DFT results

## N at the coincidence interface of Rh(111) with N-terminated wurtzite AlN(000-1), most stable site, one solute atom per 0.75 nm², matched at 4:3 surface cells, rotated by 30°, AlN strained by -0.1% and -0.1%
DFT (r2SCAN) results
remark: an idealized interface, with no sites tried inside the AlN
r_min(N–Rh) measured from the solute: 1.90 Å
Bader charge of the N solute: -0.77 e
Voronoi cell volume of the N solute: 11.4 Å^3

## interstitial N segregated to the RhAl(110)/α-quartz SiO2(0001) interface with O termination of the SiO2, most stable site, one solute atom per 1.25 nm², matched at 10:6 surface cells, rotated by 0°, SiO2 strained by 0.9% and -1.1%
DFT (r2SCAN) results
remark: an idealized interface, with no sites tried inside the SiO2; the partner has distorted
r_min(N–Rh) measured from the solute: 1.78 Å
Bader charge of the N solute: -0.72 e
Voronoi cell volume of the N solute: 13.7 Å^3